{"compound": "rock salt LiF", "method": "r²SCAN", "magnetic moment per atom [μB/atom]": 0.00}
{"compound": "LuYRh2", "space_group": "Fm-3m", "method": "PBEsol", "magnetic moment per atom [μB/atom]": 0.00}
{"compound": "MgGa2S4", "space_group": "I-4, no. 82", "method": "r2SCAN+rVV10", "magnetic moment per atom [μB/atom]": 0.00}
{"compound": "TiNbS6", "space_group": "Pm, no. 6", "method": "r²SCAN", "remark": "the magnetic order is undecided", "magnetic moment per atom [μB/atom]": 0.03}
{"compound": "PdSnS", "space_group": "R3", "method": "HSE06", "magnetic moment per atom [μB/atom]": 0.00}
{"compound": "ordered MgTe0.75S0.25", "space_group": "Pmm2, no. 25", "method": "r2SCAN+rVV10", "magnetic moment per atom [μB/atom]": 0.00}
{"compound": "Sc2Cr3O12", "space_group": "Pbcn", "method": "r²SCAN", "magnetic moment per atom [μB/atom]": 0.00}
{"compound": "Ca2AuIn", "space_group": "P4/mmm, no. 123", "method": "r²SCAN", "magnetic moment per atom [μB/atom]": 0.00}
{"compound": "CsRbI2", "space_group": "R-3m", "method": "r2SCAN+rVV10", "magnetic moment per atom [μB/atom]": 0.00}
{"compound": "CsBaAu4", "space_group": "P6/mmm, no. 191", "method": "r²SCAN", "magnetic moment per atom [μB/atom]": 0.00}
{"compound": "NaCu5S3", "space_group": "P6322, no. 182", "method": "r²SCAN", "magnetic moment per atom [μB/atom]": 0.00}
{"compound": "PdPtIn4", "space_group": "P4/mmm, no. 123", "method": "r²SCAN", "magnetic moment per atom [μB/atom]": 0.00}
{"compound": "Y2MgTe4", "space_group": "P2/m, no. 10", "method": "r2SCAN+rVV10", "magnetic moment per atom [μB/atom]": 0.00}
{"compound": "ordered TaPtGa0.5Al0.5", "space_group": "Cmcm, no. 63", "method": "HSE06", "magnetic moment per atom [μB/atom]": 0.00}
{"compound": "BaGaPbH", "space_group": "P3m1, no. 156", "method": "PBE", "magnetic moment per atom [μB/atom]": 0.00}
{"compound": "AgTaO3", "space_group": "R-3c, no. 167", "method": "HSE06", "magnetic moment per atom [μB/atom]": 0.00}
{"compound": "Sr2RuIr4B4", "space_group": "Fmmm, no. 69", "method": "r²SCAN", "magnetic moment per atom [μB/atom]": 0.00}
{"compound": "ScGeS3", "space_group": "P-31m, no. 162", "method": "r2SCAN+rVV10", "magnetic moment per atom [μB/atom]": 0.00}
{"compound": "ScZrCo4Si4", "space_group": "P4/mmm", "method": "r²SCAN", "magnetic moment per atom [μB/atom]": 0.00}
{"compound": "KYSe2", "space_group": "R-3m, no. 166", "method": "r2SCAN+rVV10", "magnetic moment per atom [μB/atom]": 0.00}
{"compound": "CaPb2F6", "space_group": "I4/mmm", "method": "r²SCAN", "magnetic moment per atom [μB/atom]": 0.00}
{"compound": "RbZn2AsTe", "space_group": "P4/mmm, no. 123", "method": "HSE06", "magnetic moment per atom [μB/atom]": 0.00}
{"compound": "LiAuS", "space_group": "Cmme, no. 67", "method": "vdW-DF-cx", "magnetic moment per atom [μB/atom]": 0.00}
{"compound": "KLiSiS3", "space_group": "P21/c, no. 14", "method": "r²SCAN", "magnetic moment per atom [μB/atom]": 0.00}
{"compound": "La3Pt2Si", "space_group": "Cmcm, no. 63", "method": "r²SCAN", "magnetic moment per atom [μB/atom]": 0.00}
{"compound": "SrS4O13", "space_group": "P1", "method": "r2SCAN+rVV10", "magnetic moment per atom [μB/atom]": 0.00}
{"compound": "inverse trirutile Cr2WO6", "method": "r2SCAN+U", "magnetic moment per atom [μB/atom]": 0.00}
{"compound": "Rb2InSn3O8", "space_group": "R-3m, no. 166", "method": "r²SCAN", "magnetic moment per atom [μB/atom]": 0.00}
{"compound": "CsBi2ClF6", "space_group": "P-3m1, no. 164", "method": "r2SCAN+rVV10", "magnetic moment per atom [μB/atom]": 0.00}
{"compound": "La5Mg", "space_group": "R32, no. 155", "method": "r²SCAN", "magnetic moment per atom [μB/atom]": 0.00}
{"compound": "KTe3", "space_group": "Cmcm, no. 63", "method": "r2SCAN+rVV10", "magnetic moment per atom [μB/atom]": 0.00}
{"compound": "Na3PSe2S2", "space_group": "Fmm2, no. 42", "method": "r2SCAN+rVV10", "magnetic moment per atom [μB/atom]": 0.00}